Calculated properties

Within HSE06, a (001) thin film of caesium chloride (thickness ≈ 11 Å) is found to have a calculated band-gap energy of 5.74 eV.
Within PBE, a (1 1 0) slab of B2 AlIr (14.8 Å thick film) is found to have a calculated band-gap energy of 0.00 eV.